Calculated properties

1. In3Al2Sb2As3 (R3m), +2% uniaxial strain along [1-100]: N12 cell volume per atom 28.5 Å³/atom
2. trigonal Hf3SSe3Te2 (P3m1): r2SCAN+rVV10 cell volume per atom 26.5 Å³/atom